SnIn2Pr(111) surface in P4/mmm, #123 / r2SCAN meta-GGA / vacuum work function 3.86 eV